PET-MAD-S 1.6 (machine-learned potential) run on CsRb4F5 (space group C2/m) finished: K_0 = 29 GPa